Simulation summary

- Sc2PtIn8 [P4/mmm]: r2SCAN meta-GGA mean Bader charge (Sc) 1.38 e, mean Bader charge (Pt) -1.32 e, mean Bader charge (In) -0.18 e
- Mn2CoGa [Imm2]: r2SCAN meta-GGA shear modulus 77.5 GPa, Young's modulus 190 GPa, Poisson ratio 0.23, density 7.56 g/cm³, hydrostatic bulk modulus 115 GPa, universal anisotropy index 2.0
- RbFeSbF6 [P1]: r2SCAN+U energy of formation -2.60 eV per atom
- Ta6CrRu [I4/mmm]: r2SCAN meta-GGA electrons per atom (filled shells, Ta 5d) 4.0, band centre from the Fermi level (filled shells, Ta 5d) -2.12 eV, electrons per atom (filled shells, Cr 3d) 5.3, band centre from the Fermi level (filled shells, Cr 3d) -1.30 eV, electrons per atom (filled shells, Ru 4d) 7.2, band centre from the Fermi level (filled shells, Ru 4d) -3.18 eV
- CuZnCr4Se8 [F-43m]: r2SCAN meta-GGA field gradient Vzz (Cu) 0.00 ×10²¹ V/m², field gradient Vzz (Zn) 0.00 ×10²¹ V/m², field gradient Vzz (Cr) -0.54 ×10²¹ V/m², field gradient's asymmetry (Cr) 0.00, quadrupole coupling size (Cr) 1.97 MHz, highest NQR line (Cr) 0.985 MHz
- CaLa2Au3 [Cmmm]: r2SCAN meta-GGA nearest neighbours (La–Au) 3.17 Å, nearest neighbours (Ca–Au) 3.22 Å
- TiPt2Au [Pmmn]: r2SCAN meta-GGA reflectance (450 nm) 56 %, reflectance (550 nm) 55 %, reflectance (633 nm) 59 %, reflectance (650 nm) 58 %
- C10H22Cl2CuN2O8S2 [P-1]: r2SCAN+rVV10 electron density of states mass 6.8 m_e, effective density of conduction states at 300 K 4.5e+20 per cm³, distance to the next conduction band of its spin 2.82 eV, distance to the conduction bottom of the other spin 2.83 eV, hole mass 7.4 m_e, hole density of states mass 3.7 m_e
- Mg2Pd2Au3 [C2/m]: r2SCAN meta-GGA mean Bader charge (Mg) 1.63 e, mean Bader charge (Pd) -0.50 e, mean Bader charge (Au) -0.75 e
- SrCoF4 [I4/mcm]: r2SCAN+U hole mass (in the ab plane) 22 m_e
- Zr4PN2S [P-6m2]: r2SCAN meta-GGA bulk modulus 185 GPa
- CuZnAuO4 [Imma]: r2SCAN+U electrons per atom (filled shells, O 2p) 5.1, band centre from the valence band top (filled shells, O 2p) -3.38 eV
- Ca3Tl5 [Cmcm]: r2SCAN meta-GGA interband ε2 (0.5 eV) 116, interband ε2 (0.75 eV) 95, interband ε2 (1 eV) 69, interband ε2 (1.25 eV) 43, interband ε2 (1.5 eV) 26, interband ε2 (2 eV) 14
- CrRuIr2 [P4/mmm]: r2SCAN meta-GGA mean Bader charge (Cr) 1.06 e, mean Bader charge (Ru) 0.06 e, mean Bader charge (Ir) -0.56 e
- Cs2RbAu3Bi2 [R-3m]: r2SCAN+rVV10 mean Bader basin volume (Cs) 36.4 Å³, mean Bader basin volume (Rb) 33.7 Å³, mean Bader basin volume (Au) 31.6 Å³, mean Bader basin volume (Bi) 43.6 Å³
- Ba3P2 [I-42d]: r2SCAN+rVV10 shifted to the HSE06 gap refractive index at 589 nm (across c) 3.50, refractive index at 589 nm (along c) 3.52
- Al3CrS6 [R3]: r2SCAN meta-GGA mean electron mass 2.50 electron masses
- ThCuAsO [P4/nmm]: r2SCAN meta-GGA permittivity at 633 nm (ε1) 20, permittivity at 633 nm (ε2) 11
- PuCuAsO [P4/nmm]: r2SCAN meta-GGA nearest neighbours (Pu–O) 2.31 Å, nearest neighbours (Cu–As) 2.44 Å
- ordered Hf0.5Ti1.5As [I4mm]: r2SCAN meta-GGA mean Bader basin volume (Hf) 15.7 Å³, mean Bader basin volume (Ti) 12.3 Å³, mean Bader basin volume (As) 23.6 Å³
- CaAu6Al3 [P1]: r2SCAN meta-GGA states at Fermi level with spin-orbit coupling 0.34 per eV per atom
- BaSrZn2O2Se2 [P3m1]: r2SCAN meta-GGA hole mass (in the ab plane) 0.78 m_e, hole mass (along c) 3.2 m_e
- FrAuPo2 [P4/mbm]: r2SCAN+rVV10 energy above hull 49 meV/atom, density 8.44 g/cm³, formation energy with spin-orbit coupling -0.396 eV/atom
- C14 Laves phase Mo2Ni3Si: r2SCAN meta-GGA energy of formation -0.34 eV per atom